DFT results

Task: estimate the hybrid DFT (HSE06) result for the Y-B pair (Y$_{Al}$–B$_{Al}$) in aluminum nitride (AlN) (charge -1, spin 1/2, about Cs symmetry, nucleus: Al with 4 N at 1.88 to 1.92 Å and 1 B at 2.39 Å, 2.39 Å from the atom with the most spin, mean of 2 alike) (remark: the isotropic part lacks core polarization).
Answer: principal ²⁷Al hyperfine value (smallest in size) 6.18 MHz, principal ²⁷Al hyperfine value (middle in size) -16.7 MHz and principal ²⁷Al hyperfine value (largest in size) -16.9 MHz

Task: estimate the hybrid DFT (HSE06) result for Ta on Al's site in α-Al2O3 [R-3c] (charge -1, spin 3/2, about C3 symmetry, nucleus: Al with 6 O at 1.79 to 2.01 Å, 3.24 Å from the atom with the most spin, mean of 3 alike) (remark: the isotropic part lacks core polarization).
Answer: principal ²⁷Al hyperfine value (smallest in size) 3.88 MHz, principal ²⁷Al hyperfine value (middle in size) 4.51 MHz and principal ²⁷Al hyperfine value (largest in size) 5.57 MHz